First-principles data

Task: estimate the MACE-MPA-0 (machine-learned potential) result for CaCuGa2Ge [I4mm].
Answer: C44 32.16 GPa, Poisson's ratio (Hill) 0.285, polycrystalline longitudinal sound velocity 4.228 km s⁻¹, polycrystalline shear wave velocity 2.317 km s⁻¹ and θ_D from elastic constants 288.4 K

Task: estimate the PBEsol result for Al2InNP2 [P3m1].
Answer: C44 37.11 GPa, Poisson's ratio (Hill) 0.299, calculated Vickers hardness (empirical relation) 6.747 GPa, polycrystalline longitudinal sound velocity 6.529 km s⁻¹, polycrystalline shear wave velocity 3.499 km s⁻¹ and θ_D from elastic constants 439.4 K